{"compound": "In3Al2As5", "space_group": "R3m", "system": "+3% uniaxial strain along [0001]", "method": "DFT (PBEsol)", "cell volume per atom [Å³ per atom]": 26}
{"compound": "MgScAu2", "space_group": "P63/mmc", "method": "DFT (PBEsol)", "cell volume per atom [Å³ per atom]": 19}
{"compound": "AgCuIn2Te4", "space_group": "I-4", "system": "at 2 GPa", "method": "DFT (PBEsol)", "cell volume per atom [Å³ per atom]": 30}
{"compound": "Sn2CsF5", "space_group": "I4/mmm", "method": "DFT (PBEsol)", "cell volume per atom [Å³ per atom]": 19}
{"compound": "Ti4HfS10", "space_group": "C2/m", "system": "+1.6% equibiaxial strain in (001)", "method": "r2SCAN+rVV10", "cell volume per atom [Å³ per atom]": 20}
{"compound": "Ti5GaAl4", "space_group": "P4/mmm", "method": "DFT-LDA", "cell volume per atom [Å³ per atom]": 15}
{"compound": "CaSb2HfO6", "space_group": "R3", "method": "DFT (PBEsol)", "cell volume per atom [Å³ per atom]": 16}
{"compound": "AlLu", "space_group": "Pm-3m", "method": "r2SCAN meta-GGA", "cell volume per atom [Å³ per atom]": 21}